Computed values

Pd4NaCsAs4 (space group C2/m)
functional: r2SCAN
net moment: 0.00 μB per atom

AlGaPSe (space group P-3m1)
functional: optB86b-vdW
net moment: 0.00 μB per atom

VAs2 (space group C2/m)
functional: r2SCAN
net moment: 0.00 μB per atom

epsilon-InNi
functional: r2SCAN
net moment: 0.00 μB per atom

Ru2SmB2 (space group Fddd)
functional: r2SCAN
remark: 4f moments left out
net moment: 0.00 μB per atom

Ca2BF7 (space group C2/m)
functional: r2SCAN+rVV10
net moment: 0.00 μB per atom

Tb2SnI2 (space group R-3m)
functional: vdW-DF3-opt2
remark: 4f moments left out
net moment: 0.00 μB per atom

SrOHCl (space group P63mc)
functional: r2SCAN
net moment: 0.00 μB per atom